DFT results

trigonal Br6CdInRb (space group P312)
functional: r²SCAN
mean electron effective mass: 0.59 electron masses

Hg2SiGeTe2 (space group Pm)
functional: rVV10
volume: 29.2 Å³ per atom

monoclinic Pt2S4SeTaTe (space group Cm)
functional: r²SCAN+D3(BJ)
volume: 20.9 Å³ per atom

cubic Al2RuTi (space group F-43m)
functional: PBEsol
calculated smallest direct gap: 0.482 eV

tetragonal AgLu2Pd (space group P4/mmm), at the lattice parameters of Y2PdAg
functional: r²SCAN
remark: doubtful
mean Fermi velocity: 5.836 10⁵ m/s

monoclinic BiSSb3Te5 (space group Pm), +2.4% [001] uniaxial strain, lateral dimensions fixed
functional: SevenNet-0+D3(BJ) (machine-learned potential)
remark: without LO-TO splitting
highest zone-center phonon frequency: 170 cm⁻¹

rhombohedral OSc2Sn (space group R-3m)
functional: r²SCAN
density: 5.555 g/cm³
mean distance to the nearest neighbour: 2.441 Å
lattice constant a: 3.314 Å
lattice constant c: 21.18 Å
mean distance from the O site to its 6 nearest neighbours: 2.241 Å

orthorhombic MgO4Sn3 (space group Cmcm)
functional: PBEsol
density: 5.504 g/cm³
mean distance to the nearest neighbour: 2.044 Å
lattice constant a: 7.121 Å
lattice constant b: 8.680 Å
lattice constant c: 8.677 Å
mean distance from the Sn site to its 4 nearest neighbours: 2.359 Å

tetragonal CsNa2NbO4 (space group I-42m), -3% equibiaxial strain in (001)
functional: vdW-DF3-opt2
volume: 17.5 Å³ per atom

tetragonal Ge3Mo2Si5W2 (space group I4mm)
functional: HISS
density of states within about 0.4 eV of the Fermi level: 0.064 states/eV per atom
energy of mixing from WMoGe4 and WMoSi4 in the P4/mmm structure: 20.79 meV/atom

Ni2GaAl (space group Fm-3m)
functional: LDA
volume: 11.4 Å³ per atom

cubic AuCu7 (space group Fm-3m)
functional: PET-OMat-S (machine-learned potential)
lowest optical phonon at the zone centre (negative if imaginary): 80.44 cm⁻¹

L10 FeNi (space group P4/mmm), under +1.2% shear between [001] and [100]
functional: HSE06
remark: doubtful: it relaxed to a cell whose proportions differ from the given one's by over 8%
lowest optical phonon at the zone centre (negative if imaginary): 218.5 cm⁻¹

triclinic Ga4S5Se3 (space group P1), -2.4% equibiaxial strain in (001)
functional: r²SCAN
remark: without LO-TO splitting
highest zone-center phonon frequency: 410 cm⁻¹

RbAuSe (space group Cmcm)
functional: LDA
mean electron effective mass: 0.32 electron masses

La6MoS12 (space group R-3)
functional: PBEsol
elastic Debye temperature: 256.6 K

tetragonal CuH4NS4W (space group I-4)
functional: r²SCAN+D3(BJ)
formation energy: -0.54 eV per atom

HfPtZn2 (space group F-43m)
functional: r²SCAN
lowest optical phonon at the zone centre (negative if imaginary): 109.0 cm⁻¹

hexagonal TeTi3 (space group P63/mmc)
functional: r²SCAN
formation energy: -0.30 eV per atom

cubic Ba2O6PdZr (space group Fm-3m)
functional: r²SCAN
remark: without LO-TO splitting
highest zone-center phonon frequency: 749 cm⁻¹

tetragonal CuPd2Sc (space group I4/mmm)
functional: WC
density of states within about 0.2 eV of the Fermi level: 0.318 states/eV per atom
mean Fermi velocity: 6.444 10⁵ m/s

tetragonal InRuZr2 (space group P4/mmm)
functional: PET-OMat-S (machine-learned potential)
lowest optical phonon at the zone centre (negative if imaginary): 83.45 cm⁻¹

rhombohedral Br6K2PTl (space group R-3)
functional: rSCAN
calculated band gap: 1.61 eV

tetragonal CdPt5Sb (space group P4/mmm)
functional: HSE06
remark: without LO-TO splitting
highest zone-center phonon frequency: 209 cm⁻¹